Calculations on a (10-10) slab of Al6As5P (space group No. 157) (18.1-Å-thick slab) with PET-MAD-S 1.6 (machine-learned potential) yield a surface formation energy of 0.78 J/m².